First-principles data

Q: What does r2SCAN+rVV10 give for a short-circuited Al(111)/wurtzite Al₀.₆₇Sc₀.₃₃N(0001)/Al(111) capacitor (8 cation planes thick, ordered alloy with zigzag chains of the rarer cation, fcc Al strained to fit the film, abrupt single-domain model, with 1/3 N removed and 1/3 O added for each outermost cation at its top interface, polarized toward the top interface, at the interface that the polarization points toward) (remark: not checked against measurements; an electrode reconstructed)?
A: The areal density of contacts from the film's Al to the electrode's Al is 7.2 per nm², the shortest length of contacts from the film's Al to the electrode's Al is 2.61 Å, the mean length of contacts from the film's Al to the electrode's Al is 2.75 Å, the areal density of contacts from the film's Sc to the electrode's Al is 10.9 per nm², the shortest length of contacts from the film's Sc to the electrode's Al is 3.04 Å and the mean length of contacts from the film's Sc to the electrode's Al is 3.06 Å.

Task: estimate the rev-vdW-DF2 result for surface-bound AlBrI on aluminum-terminated Al₃Ti(110).
Answer: shortest bond from adsorbate Al to surface Ti 2.58 Å, shortest bond from adsorbate Al to surface Al 2.89 Å, shortest bond from adsorbate Br to surface Al 2.75 Å, shortest bond from adsorbate I to surface Al 3.00 Å, Al-Br bond length within the adsorbate 2.43 Å and Al-I bond length within the adsorbate 2.64 Å

Q: What does DFT (r2SCAN) give for Si in Fd-3m (under a constant hydrostatic pressure of 4 GPa, in shear on (111) along [11-2], other stresses relaxed, stress and strain counted from the hydrostatic state)?
A: The strain normal to the plane (at 1.4% shear strain) is 0.0 %, the strain normal to the plane (at 3.5% shear strain) is 0.0 %, the strain normal to the plane (at 7% shear strain) is 0.1 %, the strain normal to the plane (at 10.5% shear strain) is 0.1 %, the strain normal to the plane (at 14% shear strain) is 0.1 % and the strain normal to the plane (at 17.5% shear strain) is 0.1 %.

Q: What does r2SCAN-D4//ωB97X-D3(BJ) give for the vapor-phase elimination of atomic S from S₃ to give S₂ (parent molecule: trisulfur) (remark: not checked against measurements)?
A: The bond dissociation energy at 0 K is 2.66 eV.

Q: What does ωB97M-V/SMD//B3LYP-D4 with 12 explicit outer waters and a learned potential's vibrations give for the aqueous conversion of [Bi(NH3)6(H2O)2]³⁺ (dodecahedral, singlet) to [Bi(NH3)6(H2O)]³⁺ (capped trigonal prismatic, singlet) (balanced by liquid water) (remark: not checked against measurements; unsure by about 10 kJ/mol)?
A: The standard Gibbs energy change at 25 °C is 17.0 kJ/mol.

Task: estimate the DFT (r2SCAN) result for an In atom (bonded to 5 O; 3.58 Å from the defect) at interstitial H (charge +1; as a hydroxyl; nearest metals Zn at 2.4 Å, Zn at 2.5 Å, Zn at 2.6 Å, In at 2.8 Å and In at 3.6 Å) in a-In–Ga–Zn–O with cation ratio In:Ga:Zn = 4:2:3 (remark: not checked against measurements; a learned potential made the glass; includes a lasting rearrangement of the glass; without the cell's charged background, about 0.2 eV higher per unit of positive charge; with the core hole its sign may differ).
Answer: initial-state In 1s binding-energy shift (relative to its element's mean in the defect-free film) 0.10 eV and initial-state In 1s binding-energy shift (relative to the same atom without the defect) -0.18 eV

Q: What does r2SCAN-D4//ωB97X-D3(BJ) give for the gas-phase ion-pair formation e⁻ + Si(NH2)(OMe)2 → Si(NH2)(OMe)⁺ + OCH3⁻ + e⁻ (remark: not checked against measurements)?
A: The thermochemical threshold energy at 0 K is 9.53 eV.

Q: What does binary-encounter-Bethe (BEB) theory on Hartree-Fock orbitals with an ωB97M-V threshold give for gaseous SnMe3I (name: iodotrimethyltin) (remark: not checked against measurements)?
A: The electron-impact ionization rate coefficient (Maxwellian electrons, kT = 2 eV) is 9.1e-16 m³/s, the electron-impact ionization rate coefficient (Maxwellian electrons, kT = 3 eV) is 6.1e-15 m³/s, the electron-impact ionization rate coefficient (Maxwellian electrons, kT = 5 eV) is 3.4e-14 m³/s and the electron-impact ionization rate coefficient (Maxwellian electrons, kT = 10 eV) is 1.5e-13 m³/s.

Q: What does DFT (r2SCAN) give for wurtzite Ga₀.₇₅Sc₀.₂₅N doped with 8.33% La on the cation sites (stress-free, one quasi-random Ga32Sc12La4N48 cell) (remark: not checked against measurements)?
A: The static permittivity perpendicular to c (at fixed strain) is 12.03 and the static permittivity along c (at fixed strain) is 15.20.

Task: estimate the r2SCAN+rVV10 result for antipolar orthorhombic (Pbca) ZrO2 with Ti on 6.25% of the cation sites (clamped to the polar phase's (001) plane at +3% biaxial strain, in its own lowest orientation, one quasi-random Zr30Ti2O64 cell) (remark: not checked against measurements).
Answer: computed band gap (counting any defect levels) 3.31 eV

Task: estimate the ωB97M-V//ωB97X-D3(BJ) result for the gas-phase dissociative electron attachment e⁻ + CoHCl → CoCl⁻ + H (remark: not checked against measurements).
Answer: thermochemical threshold energy at 0 K 1.24 eV

Q: What does hybrid DFT (HSE06) give for W at the Se site of a free-standing 2H-phase Janus WSSe monolayer (remark: such values missed their lab check)?
A: The transition level above valence band (+2/+1) is -0.50 eV, the transition level below conduction band (+2/+1) is 2.74 eV, the transition level relative to the vacuum level (+2/+1) is -6.32 eV, the transition level above valence band (+1/0) is 0.79 eV, the transition level below conduction band (+1/0) is 1.45 eV and the transition level relative to the vacuum level (+1/0) is -5.02 eV.

Q: What does DD-RSH-CAM give for Znᵢ in monoclinic InAl₇N₈ in Cm, no. 8 (an ordered alloy)?
A: The distance from the Zn atom to its nearest neighbour, N (charge +2) is 1.92 Å and the distance from the Zn atom to its nearest neighbour, N (charge 0) is 1.87 Å.

Q: What does r2SCAN with HSE06 band edges give for vanadium replacing zirconium in polar orthorhombic ZrO₂ (remark: this method missed its lab check on levels)?
A: The zero phonon line (hole capture at charge -1) is 2.79 eV, the relaxation energy (hole capture at charge -1) is 1.00 eV, the mean phonon energy (hole capture at charge -1) is 57 meV, the lower bound on the Huang Rhys factor (hole capture at charge -1) is 17.6, the classical barrier to nonradiative capture (hole capture at charge -1) is 0.80 eV and the emission width at 300 K (hole capture at charge -1) is 0.63 eV.

Q: What does PBEsol + non-self-consistent spin-orbit coupling on rescaled r2SCAN geometries give for an unsupported 0.78-nm-thick nanosheet with (111) faces, made of cubic IrAl in Pm-3m, no. 221 (9 atomic layers, both faces Al-terminated)?
A: The density of states at the Fermi level is 0.385 states/(eV atom).

Task: estimate the DFT (r2SCAN) result for a Ga atom (bonded to 4 O; 3.92 Å from the defect) at interstitial H (charge -1; as H on metal; nearest metals Zn at 1.7 Å, In at 2.2 Å, In at 2.2 Å, Ga at 2.9 Å and In at 3.3 Å) in amorphous InGaZnO4 of low density (4.75 g/cm³) (remark: such values missed their lab check; a learned potential made the glass; usually not the lowest form at this charge; includes a lasting rearrangement of the glass).
Answer: quadrupole coupling C_Q of ⁷¹Ga 12.7 MHz and field-gradient asymmetry η 0.38